{"formula": "SrSnO2", "sg": "Pmmn", "xc": "r2SCAN+D3(BJ)", "remark": "doubtful", "electron effective mass m* [m_e]": 0.67}
{"formula": "B31 NiSi", "case": "uniaxially strained by -3% along [001]", "xc": "r2SCAN+rVV10", "electronic density of states near the Fermi level (within about 0.2 eV) [states/eV per atom]": 0.222, "strain energy [meV/atom]": 5.238, "longitudinal stress in uniaxial tension (+) or compression (−) [GPa]": -4.840}